First-principles data

Q: What does r2SCAN+rVV10 give for C16H32N4O8S2 (#2)?
A: The mean Bader charge on carbon atoms is 0.05 e, the mean Bader charge on hydrogen atoms is 0.25 e, the mean Bader charge on oxygen atoms is -1.38 e, the mean Bader charge on nitrogen atoms is -1.16 e and the mean Bader charge on sulfur atoms is 3.40 e.

Q: What does r2SCAN+rVV10 give for C15H14N2O6 (#2)?
A: The mean Bader charge on carbon atoms is 0.31 e, the mean Bader charge on hydrogen atoms is 0.15 e, the mean Bader charge on oxygen atoms is -0.98 e and the mean Bader charge on nitrogen atoms is -0.47 e.

Task: estimate the r2SCAN+rVV10 result for AsSe2 (#12).
Answer: mean Bader charge on arsenic atoms 0.60 e and mean Bader charge on selenium atoms -0.30 e

Q: What does r2SCAN+rVV10 give for C10H12N2O11S2U (P-1)?
A: The mean Bader charge on nitrogen atoms is -1.37 e, the mean Bader charge on hydrogen atoms is 0.30 e, the mean Bader charge on uranium atoms is 3.12 e, the mean Bader charge on carbon atoms is 0.21 e, the mean Bader charge on oxygen atoms is -1.30 e and the mean Bader charge on sulfur atoms is 4.07 e.

Task: estimate the r2SCAN+U result for BaCoP2O7 (P21/c).
Answer: mean Bader charge on barium atoms 1.70 e, mean Bader charge on cobalt atoms 1.47 e, mean Bader charge on phosphorus atoms 3.87 e and mean Bader charge on oxygen atoms -1.56 e

Task: estimate the r²SCAN result for Pd3Ag4Au4 (Immm).
Answer: mean Bader charge on palladium atoms -0.02 e, mean Bader charge on silver atoms 0.19 e and mean Bader charge on gold atoms -0.18 e

Task: estimate the r2SCAN+rVV10 result for C9H13NO2S (#4).
Answer: mean Bader charge on carbon atoms -0.01 e, mean Bader charge on hydrogen atoms 0.09 e, mean Bader charge on oxygen atoms -1.40 e, mean Bader charge on nitrogen atoms -1.44 e and mean Bader charge on sulfur atoms 3.16 e

Q: What does r²SCAN give for Pd9CuSb2 (#123)?
A: The mean Bader charge on palladium atoms is -0.18 e, the mean Bader charge on copper atoms is 0.27 e and the mean Bader charge on antimony atoms is 0.69 e.

Task: estimate the r²SCAN result for Ti6AuGa5 (#71).
Answer: mean Bader charge on titanium atoms 1.02 e, mean Bader charge on gold atoms -1.70 e and mean Bader charge on gallium atoms -0.89 e

Q: What does r²SCAN give for Li2Be2S3 (#15)?
A: The mean Bader charge on lithium atoms is 0.90 e, the mean Bader charge on beryllium atoms is 1.68 e and the mean Bader charge on sulfur atoms is -1.72 e.

Q: What does r²SCAN give for Ba2SrGa2Al3 (#194)?
A: The mean Bader charge on barium atoms is 1.02 e, the mean Bader charge on strontium atoms is 1.31 e, the mean Bader charge on gallium atoms is -1.60 e and the mean Bader charge on aluminum atoms is -0.05 e.

Task: estimate the r²SCAN result for CaZn(AsO4)F (#15).
Answer: mean Bader charge on calcium atoms 1.67 e, mean Bader charge on zinc atoms 1.47 e, mean Bader charge on arsenic atoms 2.80 e, mean Bader charge on oxygen atoms -1.29 e and mean Bader charge on fluorine atoms -0.79 e

Task: estimate the r²SCAN result for ThMgZn (#189).
Answer: mean Bader charge on thorium atoms 1.02 e, mean Bader charge on magnesium atoms 1.31 e and mean Bader charge on zinc atoms -2.33 e

Q: What does r²SCAN give for MnRh2Zn (#225)?
A: The mean Bader charge on manganese atoms is 0.87 e, the mean Bader charge on rhodium atoms is -0.63 e and the mean Bader charge on zinc atoms is 0.40 e.

Q: What does r²SCAN give for LaRh4In (#216)?
A: The mean Bader charge on lanthanum atoms is 1.44 e, the mean Bader charge on rhodium atoms is -0.49 e and the mean Bader charge on indium atoms is 0.52 e.

Q: What does r²SCAN give for Mn4Pd5Cu (#47)?
A: The mean Bader charge on manganese atoms is 0.81 e, the mean Bader charge on palladium atoms is -0.67 e and the mean Bader charge on copper atoms is 0.14 e.